Formula & Symmetry & System & Functional & Formation enthalpy [eV] \\
\hline
orthorhombic HfPtSi & #62 & neutral antisite platinum on the silicon sublattice (Pt$_{Si}$), 24-atom simulation cell, with respect to the elemental phases & DFT-PBE & 1.2 \\